{"formula": "PtIrNi", "sg": "P-3m1", "xc": "LDA", "volumetric mass density [g/cc]": 18.92, "decomposition energy ΔEd (compound minus competing phases) [meV per atom]": 43, "density of states at the Fermi energy [per eV per atom]": 1.37}
{"formula": "BiKTeO6", "sg": "P312", "xc": "r2SCAN", "volumetric mass density [g/cc]": 5.20, "cohesive energy of the solid [eV atom⁻¹]": 3.71}
{"formula": "Mo2InO4", "sg": "P-1", "xc": "r2SCAN", "volumetric mass density [g/cc]": 5.93, "decomposition energy ΔEd (compound minus competing phases) [meV per atom]": 74, "cohesive energy of the solid [eV atom⁻¹]": 5.31}
{"formula": "Zr3SrC2N2", "sg": "R-3m", "xc": "r2SCAN", "volumetric mass density [g/cc]": 6.21, "decomposition energy ΔEd (compound minus competing phases) [meV per atom]": 47, "cohesive energy of the solid [eV atom⁻¹]": 6.72, "density of states at the Fermi energy [per eV per atom]": 0.10}